Calculated properties

[r2SCAN+rVV10] a-InGaZnO4 with 6.9 surface OH sites per nm², band of the Ga-O stretch of OH bonded to Ga (2 modes per cell) at the reacting site after the step O-HfCl3* + H2O → O-HfCl2(OH)* + HCl (earlier: HfCl4 binds at O-H and loses Cl as HCl), 1.2 nm² cell (remark: one small patch, and a learned potential made the glass; other bonds also changed, which the equation doesn't show; the product may have lower forms): mean bond distance of the stretching bonds = 1.812 Å, bond-parallel Cartesian force constant k∥ between the two bonded atoms = 17.3 eV/Å²
[optB86b-vdW] ZrSSe-on-ZrSe2 bilayer with the ZrSSe layer ordered Se-Zr-S upward, in the intermediate stacking midway between AbC AcB and AbC BaC, sites lettered from the bottom, anions in capitals, strained to a common lattice (remark: not checked against measurements; sensitive to the choice of valence shells): ΔE vs. AbC AcB stacking = 14.56 meV per unit cell, distance from the top atomic plane of the lower layer to the bottom atomic plane of the upper layer = 3.160 Å
[PBEsol on rescaled r2SCAN geometries] cubic Ni3Al (No. 221), iodine diffusing interstitially, at rest I takes a site of Al and pushes that atom out (remark: not checked against measurements; run without spin, though r2SCAN would give the crystal moments; the lowest interstitial has a host atom off its site, which may take a high barrier to reach; in the undisturbed crystal it would dissolve less, bind to vacancies much more strongly and perhaps move faster; the small cell strains the interstitial, raising its energy; the small cell strains the saddle, raising its energy; reaching this path from the most stable site may cost more): activation barrier for 3D migration neglecting zero-point vibrational energy = 1.10 eV, 3D diffusion barrier with r2SCAN zero-point correction = 1.09 eV
[RPBE//rev-vdW-DF2] reaction Si3H8* + Br* → SiH3SiH2SiH2* + HBr* on Si-terminated tetragonal WSi2(112) precovered with 6.4 Br per nm², 1.24 nm² cell (remark: the layer has a lower arrangement that the search missed; the barrier may be too high, as the path starts above the reactants' lowest state; the surface itself rearranges; the layer rearranges into a higher form than its reference, and a lower one may exist): ΔEa,app (covered − clean), with gas-phase reference states = 2.57 eV
[DD-RSH-CAM] tetragonal ordered In0.5Al0.5P (No. 115), W_{In} center (remark: spin-orbit coupling matters here, and is left out; less sure for a partly filled d or f shell; a charge may not be stable): E(+1/+2) - E_VBM = 0.11 eV, E_CBM - E(+1/+2) = 2.26 eV
[HSE06] m-HfO2, H_{i}-W_{Hf} associate, charge +1, spin 1, about C1 symmetry, nucleus: W with 7 O at 2.01 to 2.19 Å, part of the defect and with the most spin (remark: transition-metal guests' couplings missed their lab check; the orbital term is left out, and may be large; the isotropic part lacks core polarization; in a test radical the isotropic part was over 25% off the all-electron value): anisotropic ¹⁸³W hyperfine coupling constant b (A∥ = a + 2b) = 10.6 MHz
[harmonic transition-state theory on RPBE//rev-vdW-DF2] reaction TiCpCl3* → Ti(cyclo[CCHCHCHCH])Cl3* + H* on Al-terminated Al3Ti(110) precovered with 5.0 C2H5 per nm², 1.4 nm² cell (remark: the layer rearranges into a higher form than its reference, and a lower one may exist; may be too fast, as any rise to the separated fragments isn't counted): base-10 logarithm of the reaction probability per incident gas molecule at 300 °C, if not blocked by the layer = -41.7
[TASK on r2SCAN geometries] Te-substituted GaSb (F-43m, Sb-site dopant fraction 6.25%, dopant concentration 1.1×10²¹ cm⁻³), periodic array of neutral dopants, at the undoped r2SCAN+rVV10 lattice, no spin-orbit coupling (remark: not checked against measurements): rigid-band Fermi level above the CBM of the pristine host at the same electron density = 0.700 eV, Fermi-level density of states N(EF) for the same number of electrons in rigid host bands = 5.5e+21 per eV per cm³
[r²SCAN] amorphous Ga-Zn oxide (Ga:Zn = 2:1), O atom (bonded to 2 Ga and 1 Zn; 2.53 Å from the defect) at an O vacancy (charge +2; the missing O was bonded to 3 Ga; nearest metals Ga at 2.7 Å, Ga at 2.7 Å, Ga at 3.3 Å, Zn at 3.3 Å and Ga at 3.3 Å) (remark: not checked against measurements; a learned potential made the glass; without the cell's charged background, about 0.2 eV higher per unit of positive charge; with the core hole its sign may differ): initial-state O 1s binding energy relative to the average for oxygen in the defect-free film = -0.46 eV, change in the atom's initial-state O 1s binding energy on introducing the defect = 0.06 eV
[RPBE//r2SCAN+rVV10] (100) HfF4, ligand transfer F* + SiCl4 → Cl* + SiFCl3, which hands Cl to a top Hf atom (originally bonded to 6 F; already with 2 Cl in place of as many F), 1.52 nm² cell (remark: r2SCAN+rVV10 missed its lab check on barriers; other bonds change too): reverse reaction barrier with the products still adsorbed = 1.37 eV
[r²SCAN] tetragonal RuO2 (No. 136), He_{i} center, most stable site, He next to 6 O and 2 Ru (remark: run without spin, though r2SCAN would give the crystal moments): net Bader charge of helium = -0.05 e, V_Bader(He) = 4.2 Å³
[HSE06-D3(BJ)//r2SCAN+rVV10] germanium (100) surface in the 2×1 reconstruction with one bromine atom at each end of every dimer, etch step (*Ge)2(*GeBr)GeBr + HCl(g) → (*Ge)2GeBrCl + *GeHBr (HCl breaking the Ge-Ge dimer bond), 1.28 nm² cell (remark: r2SCAN+rVV10 missed its lab check on barriers): E(TS) − E(adsorbed reactants) = 1.98 eV, TS energy relative to isolated reactants = 1.78 eV, activation energy of the reverse reaction = 1.29 eV
[r²SCAN] amorphous In-Zn-O with In:Zn = 1:2, In atom (bonded to 6 O; 3.36 Å from the defect) at an O vacancy holding one H (charge +1; as H on metal; the missing O was bonded to 2 In and 2 Zn; nearest metals Zn at 1.9 Å, In at 2.3 Å, Zn at 2.6 Å, In at 2.7 Å and Zn at 3.1 Å) (remark: not checked against measurements; a learned potential made the glass; without the cell's charged background, about 0.2 eV higher per unit of positive charge; with the core hole its sign may differ): initial-state In 1s binding energy relative to the average for indium in the defect-free film = -0.20 eV, change in the atom's initial-state In 1s binding energy on introducing the defect = 0.06 eV
[HSE06 on r2SCAN+rVV10 geometries] Zn/Sn co-doped rocksalt GaN with 25% Zn and 25% Sn on the cation sites, stress-free, one quasi-random Ga24Zn12Sn12N48 cell (remark: this method missed its lab check): theoretical band gap (counting any defect levels) = 1.98 eV
[r2SCAN+rVV10] polar orthorhombic (Pca21) ZrO2 with Al on 6.25% of the cation sites and compensating vacancies on 1.56% of the O sites, with the dopants filling adjacent cation planes in turn, normal to the polar phase's c axis, stress-free, Zr30Al2O63 cell, single domain, axis 1 the long one and 3 along the polarization as counted from fluorite (remark: not checked against measurements): elastic constant C44 = 76 GPa, elastic constant C55 = 69 GPa, elastic constant C66 = 112 GPa
[HSE06 (partly with r2SCAN force constants) + T-matrix and Boltzmann transport] wurtzite GaN (P63mc), interstitial Fe, charge +2, 4 unpaired electrons, no free-carrier scattering, 1e20 defects/cm³, averaged over directions (remark: the same calculation in r2SCAN missed its lab check on dopants that give free carriers; the defect's scattering is probably a little low; leaves out scattering by the defect's spin or reorientation; the force constants are rough): lattice thermal conductivity at 300 K with defect scattering from force-constant changes only (defect mass neglected) = 91.7 W/m·K
[r2SCAN-D4/SMD//B3LYP-D4] aqueous cleavage of the Sn-O bond of Sn(OH)3-OSn(OH)2CH3 (a cluster model of a tin-oxo resist) by F⁻, 3 further explicit waters, etchant at 1 mol/L, a path on which the metal first binds the new group (remark: this method missed its lab check; the metal has fewer neighbors than in many solids, so may react far more easily than its film; the metal may hold too few waters; ωB97M-V's barriers on metals are below measured ones; forms with a further bridge, which can be much lower, were left out): Gibbs free energy of activation ΔG‡ at 25 °C for the greatest climb from the reactants or any previously reached minimum = 42.0 kJ/mol, common logarithm of the transition-state theory (TST) rate per bond per second in 1 molar etchant at 25 °C = 5.4
[r2SCAN+rVV10] a shorted capacitor of tetragonal (P4mm) PbZr0.5Ti0.5O3 (001) between O-ended RuO2(101) electrodes, 11 cation planes thick, ending in (Zr,Ti)O2, ordered alloy, rutile RuO2 strained to fit the film, abrupt single-domain model, planes counted from the interface that the polarization points away from (remark: not checked against measurements; the electrode is strained by up to 5.5%; an electrode reconstructed): DOS at the Fermi level in cation layer 1 = 0.044 per eV per cation, DOS at the Fermi level in cation layer 2 = 0.0082 per eV per cation, DOS at the Fermi level in cation layer 3 = 0.0010 per eV per cation, DOS at the Fermi level in cation layer 4 = 0.00028 per eV per cation, DOS at the Fermi level in cation layer 5 = 5.4e-05 per eV per cation, DOS at the Fermi level in cation layer 6 = 2.4e-05 per eV per cation
[GGA-PBEsol] hexagonal TaSi2 (No. 180), C40 structure, in tension along [2-1-10], other stresses relaxed: true stress σ at a tensile strain of 15% = 29.4 GPa, true stress σ at a tensile strain of 17.5% = 30.3 GPa, true stress σ at a tensile strain of 20% = 30.2 GPa, true stress σ at a tensile strain of 22.5% = 29.5 GPa
[HSE06-D3(BJ)//r2SCAN+rVV10] fluorinated β-Ga2O3(010) with surface densities of 2.9 nm⁻² terminal F and 8.7 nm⁻² bridging F, etch step *GaF2 + *O + HF(g) + H2O(g) → *GaF2-F + *O-H + H2O(g) (HF splitting its H-F bond over GaF2 and O, with H2O as the proton's relay), at a site with one Ga that starts bonded to F at 1.75, F at 1.99, O at 1.87, O at 1.87 and O at 2.05 Å, 1.37 nm² cell (remark: the surface is metastable, as it has a lower form): theoretical Eg of the thin slab before reaction, surface states included = 4.51 eV, E_HOMO − E_vac of the slab before reaction = -9.86 eV, slab LUMO energy vs. vacuum before the reaction step = -5.35 eV, theoretical transition-state bandgap of the thin slab with surface states = 4.48 eV, theoretical band gap Eg of the thin slab after reaction (surface states included, any gas-phase product removed) = 4.48 eV, highest occupied orbital energy ε_HOMO of the slab relative to E_vac (post-step, any volatile product removed) = -9.90 eV
[r2SCAN-D4//ωB97X-D3(BJ)] product complex of the gas-phase abstraction Cu(dmap)2 + OH → Cu(CH3N(CH2)CH2CH(CH3)O)(dmap) + H2O, singlet; dmap: 1-dimethylamino-2-propoxide (remark: not checked against measurements): ΔH(298 K) relative to separated reactants = -250.6 kJ/mol
[rev-vdW-DF2] adsorbed atomic Cl on Al/Co-terminated, (110)-oriented CoAl predosed with Co to a coverage of 17.6 × 10¹⁴ adatoms/cm², 0.91 nm² cell: q_ads (Bader) = -0.51 e, work function change upon adsorption, ΔΦ = -0.08 eV, ω_max of the adsorbate (harmonic) = 234 1/cm
[r2SCAN on r2SCAN+rVV10 geometries] amorphous Si4O5N2, reaction Si-N + HBr → Si-Br + H-N of one molecule with one Si-N bond, at one 1.75 Å bond picked for a low product, with the attacked Si bonded to 2 O and 2 N, and the leaving N to 3 Si at angles of 88° and 137° to the bond (remark: the same calculation in r2SCAN+rVV10 missed its lab check on reaction energies; a learned potential made the glass): E(product) − E(empty glass) − E(free molecule) = -1.24 eV
[r2SCAN+rVV10] amorphous Sc2O3 network, one Ne atom, at one cell's bottleneck, in a ring of 3 Sc and 3 O atoms, centred 1.8 Å from the nearest atom of the undisturbed glass, closest contact Ne to O 2.15 Å, at the transition state (remark: a learned potential made the glass): rigid-host harmonic ω_max of the guest = 440 1/cm, 2nd highest harmonic frequency from the guest-only partial Hessian = 380 1/cm
[PBEsol on r2SCAN geometries] Os (P63/mmc), Be on Os's site at the I2 stacking fault on (0001) (remark: not checked against measurements; the reference site may not be converged): segregation energy at the site closest to the fault plane (negative = bound) = -0.275 eV
[DD-r2SCAN] α-quartz SiO2 (P3221), F on O's site next to a vacancy of O, net spin 1 μB at charge +2 and 0 μB at charge +1, in a metastable form at charge +1 (remark: one charge is never the lowest (negative U); the pair isn't bound at some charges): E(+1/+2) - E_VBM = 4.29 eV, E_CBM - E(+1/+2) = 6.29 eV
[transition-state theory on HSE06-D3(BJ)//r2SCAN+rVV10] GaAs(110) clean surface, reaction PH3(g) → PH2* + H* (dissociative adsorption; PH2 goes to the Ga atom and H to the Bi atom) at two bonded surface atoms (bare Ga and bare Bi), 1.35 nm² cell (remark: r2SCAN+rVV10 missed its lab check on barriers; a higher saddle may lie on the way): log10(rate/s⁻¹) per free site from the gas at 1 Torr, 400 °C = -2.5, log10(rate/s⁻¹) per free site from the gas at 1 Torr, 550 °C = -1.5, log10(rate/s⁻¹) per free site from the gas at 1 Torr, 700 °C = -0.7, common logarithm of the rate constant in s⁻¹ for the adsorbed reactant to cross the barrier at 400 °C = 1.4, common logarithm of the rate constant in s⁻¹ for the adsorbed reactant to cross the barrier at 550 °C = 3.6, common logarithm of the rate constant in s⁻¹ for the adsorbed reactant to cross the barrier at 700 °C = 5.1
[r2SCAN ΔSCF on r2SCAN+rVV10 geometries] bare Mo(110) surface, surface Mo atom (bonded to 10 Mo, and to O of the adsorbate; 0.1 Å above the adsorbate-free surface's top heavy atom; one of 4 alike) beside intact adsorbed Ti(OiPr)4, coverage 0.65 per nm² (remark: its lab check passed, but had no case like this): Mo 3d5/2 BE (vs. EF, one-point calibration to experiment) = 227.78 eV, Mo 3d5/2 chemical shift referenced to the substrate's own Mo 3d5/2 line = -0.12 eV, initial-state term of ΔEB(Mo 3d5/2) relative to the substrate line = 0.05 eV, ΔBE_final(Mo 3d5/2) vs. substrate peak = -0.17 eV
[r²SCAN] amorphous In-Ga-Zn-O (In:Ga:Zn = 1:4:1), O atom (bonded to 3 Ga; 3.76 Å from the defect) at an O vacancy holding two H (charge 0; as two H on metals; the missing O was bonded to 1 In, 1 Ga and 2 Zn; nearest metals Zn at 1.9 Å, Zn at 2.0 Å, In at 2.2 Å, Ga at 2.3 Å and Ga at 3.6 Å) (remark: not checked against measurements; a learned potential made the glass; includes a lasting rearrangement of the glass; with the core hole its sign may differ): initial-state O 1s binding energy relative to the average for oxygen in the defect-free film = 0.44 eV, change in the atom's initial-state O 1s binding energy on introducing the defect = 0.10 eV
[optB86b-vdW on r2SCAN geometries] cubic CoSi2 (No. 225), Bi_{Si} center (remark: not checked against measurements): solution energy of Bi relative to bulk Bi and bulk Si = 3.20 eV
[r2SCAN+rVV10] H interstitial near the amorphous SiO2/monolayer MoS2 interface, 0.4 Å into the monolayer MoS2 from interface 1, bonded to 1 O at charge +1, bonded to 1 S at charge -1, Fermi level at the VBM of monolayer MoS2, against H2 molecules (remark: one site in one model; not checked against measurements): formation energy of the defect with charge q = 0 = 1.57 eV, formation energy of the defect with charge q = -1 = 3.17 eV
[dielectric-dependent r2SCAN hybrid on r2SCAN geometries] cubic GaSb (No. 216), B substituting for Ga at the Sb core of a 90° Shockley partial, Burgers vector 1/6⟨112⟩, line along ⟨110⟩, glide plane (111), core structure: glide set, with the double-period reconstruction, one defect per 17.3 Å of line (remark: the same calculation in r2SCAN missed its lab check in Si; an electronic state is unsure): binding energy to the dislocation in charge state 0 (positive = attractive) = 0.35 eV